Computed values

crystal	space group	case	method	remark	result
the 180° domain wall on (21-30) in wurtzite ZnO	-	an IDB* with a kink every 2½ cells, whose step moves those kinks	r2SCAN	not checked against measurements	wall energy 189 mJ/m²; barrier for the whole wall to move one step 87.4 mJ/m²; change in polarization across the wall 169.3 μC/cm²
clean Ru(0001)	-	tetrakis(dimethylamido)titanium adsorbed, in-plane cell area 1.01 nm², pressure of the gas 10 Pa	transition-state theory on r²SCAN+rVV10	crowded by its periodic images	log10 of the equilibrium fractional coverage by the intact molecule, ignoring reactions (250 °C) 0.0
beta-Si3N4	P63/m	O on N's site next to Si on N's site, charge 0, on the N site with 3 Si at 1.73 to 1.74 Å	r2SCAN	such values missed their lab check	initial-state N 1s binding-energy shift from the perfect crystal (one atom 3.8 Å from the defect's centre, the higher in value of 2 sorts there) 0.05 eV; initial-state N 1s binding-energy shift from the perfect crystal (one atom 3.9 Å from the defect's centre) 0.31 eV; initial-state N 1s binding-energy shift from the perfect crystal (one atom 4.1 Å from the defect's centre) 0.19 eV; initial-state N 1s binding-energy shift from the perfect crystal (one atom 4.6 Å from the defect's centre) 0.10 eV
free pair of neutral sodium and yttrium atoms	-	lowest state found, impact parameter b = 0, vs. Ecm	scalar-relativistic ωB97M-V	not checked against measurements	distance of closest approach (at 1000 eV) 0.4808 Å; distance of closest approach (at 3000 eV) 0.3134 Å